First-principles data

compound & symmetry & theory & result \\
\hline
monoclinic Zr$_{2}$HS$_{3}$Br$_{3}$ & No. 8 & HSE06 & theoretical least direct gap 2.56 eV \\
SbOF3 & P42/mnm & r2SCAN+D4 & formation energy -2.1 eV/atom \\
tetragonal Rb$_{2}$Cd$_{2}$SnSb & No. 99 & r2SCAN & volume 34 Å³/atom \\
triclinic TaSbBrF$_{7}$ & No. 1 & r2SCAN+rVV10 & density 4.90 g/cm³; energy above competing phases 22 meV/atom; cohesive energy 4.71 eV/atom \\
Cs2CF6 & Fm-3m & HSE06 & electronic permittivity 2.01; lowest optical vibration at Γ 63 cm⁻¹; highest vibration at Γ, with the longitudinal shift 787 cm⁻¹ \\
PbHgSnTe3 & R3m & r2SCAN, of the electrons alone, at long wavelengths & birefringence 0.320; refractive index 4.474 \\
MgTlAs & F-43m & r2SCAN+rVV10 & lowest optical vibration 68 cm⁻¹; highest vibration at Γ, with the longitudinal shift 222 cm⁻¹ \\
rhombohedral Dy$_{3}$BiGe$_{3}$S$_{12}$ & No. 161 & r2SCAN & volume 22 Å³/atom \\